Zr4PtCu intermetallic (P4/mmm), (110) facet, thickness t = 7.0 Å | HSE06 | average DOS within approximately ±0.2 eV of the Fermi level 0.780 states/eV per atom
InAl3P4 (Cm), (010) surface, 3.9 Å film | HSE06 | valence band maximum below the vacuum level 6.37 eV
PdTeI2 (P2_1/m) | r2SCAN+D3(BJ) (remark: doubtful: this method may have relaxed the cell to another structure than the given one) | unit-cell parameter a 7.005 angstrom | length of lattice vector b 4.027 angstrom | c lattice constant 9.344 angstrom | theoretical density 6.580 g/cc | average nearest-neighbor distance 2.787 angstrom | β (conventional cell) 110.9 °
magnesium iron fluoride (MgFeF4) (C2/c), (001) facet, thickness t = 5.3 Å | PBEsol | total magnetic moment per atom 0.67 μ_B/atom